Within DFT (r2SCAN), AlGa3O4 (C2) is found to have an enthalpy of formation of -2.0 eV/atom.

InGa2BAs4 (Cm) was studied in DFT (r2SCAN), where its enthalpy of formation equals -0.2 eV/atom.

Within AM05, the Sc-Ru-Ir compound Sc$_6$Ru$_3$Ir$_2$ (Immm) (remark: doubtful: it includes the strain energy of another functional's geometry) is found to have an enthalpy of formation of -0.6 eV/atom.

Pd$_2$La$_2$SiGe$_3$ (Amm2) was studied in DFT (r2SCAN), where its enthalpy of formation equals -0.9 eV/atom.

Ti$_2$Zr$_2$Te$_3$Se$_4$S (Pm) was studied in rev-vdW-DF2, where its enthalpy of formation equals -1.1 eV/atom.

Within DFT (r2SCAN), the Ca-La-Rh-Sn compound CaLa$_3$Rh$_4$Sn$_8$ (Cm) is found to have an enthalpy of formation of -0.8 eV/atom.

strontium tin oxide (SrSn$_2$O$_3$) (Cmcm) was studied in AM05 (remark: doubtful: it includes the strain energy of another functional's geometry), where its enthalpy of formation equals -1.8 eV/atom.

Co6HfTi2Si6 (Fmmm) was studied in DFT-PBEsol, where its enthalpy of formation equals -0.7 eV/atom.

Within vdW-DF3-opt1, niobium telluride (Nb$_2$Te) (P4/nmm) (remark: doubtful: it includes the strain energy of another functional's geometry) is found to have an enthalpy of formation of -0.3 eV/atom.

Within DFT-PBEsol, Sn$_4$Ti$_2$SrBaO$_{12}$ (I4mm) is found to have an enthalpy of formation of -2.3 eV/atom.

Within DFT-PBEsol, lanthanum gold arsenide (LaAu$_3$As$_2$) (P$\bar{1}$) is found to have an enthalpy of formation of -0.5 eV/atom.

Within MACE-MPA-0 (machine-learned potential), Ni2PdSn4 (P1) is found to have an enthalpy of formation of -0.3 eV/atom.